- ZnAlON in Pmc2_1, #26: HSE06 hybrid DFT E_form -1.58 eV per atom
- CuMg3Cr8F48 in P-1, #2: r2SCAN+U+rVV10 E_form -2.50 eV per atom
- AgCuHgSnSe4 in I-4: r2SCANh E_form -0.36 eV per atom
- La4Sb3S in P2/c, #13: r2SCAN meta-GGA E_form -1.73 eV per atom
- monoclinic sodium nickel dioxide: HSE06 hybrid DFT E_form -1.35 eV per atom
- Na6Ni3MnSb2O12 in P2, #3: r2SCAN+U E_form -1.78 eV per atom
- Li2SrGeTe4 in I-42m, #121: r2SCAN+rVV10 E_form -0.97 eV per atom
- Y4AlSe3 in Pm-3m: r2SCAN meta-GGA E_form -1.64 eV per atom